crystal, space group, case, method, remark, surface formation energy [J/m²]
ZnInGa, C2/m, "(001) surface, 17.9 Å film", PET-OMAD-S (machine-learned potential), -, 0.77
monoclinic K2ZrF6 (dipotassium hexafluorozirconate), C2/c, "(110) facet, film thickness 11.3 Å", PBEsol, -, 0.30
ZrRhAs, P-62m, "(10-10) surface, 11.5 Å film", HSE06, doubtful: it includes the strain energy of another functional's geometry, 2.12
rhombohedral PbHfO3 (lead hafnium oxide), R-3, "(11-20) facet, film thickness 5.6 Å", rev-vdW-DF2, doubtful: it includes the strain energy of another functional's geometry, 1.01
tetragonal Sr2TaO4(100) surface, I4/mmm, film thickness 10.0 Å, LDA (VWN), doubtful: it includes the strain energy of another functional's geometry, 1.20
hexagonal Pd6Ge2Sb(10-10) surface, P-62m, film thickness 6.2 Å, r2SCAN+SOC, doubtful: it includes the strain energy of another functional's geometry, 1.39
cubic Cr4SnS8(001) surface, F-43m, film thickness 10.0 Å, HSE06, doubtful: it includes the strain energy of another functional's geometry, 0.28
rhombohedral Cd4HgSe2Te3(010) surface, R3m, film thickness 6.7 Å, PBEsol, -, 0.27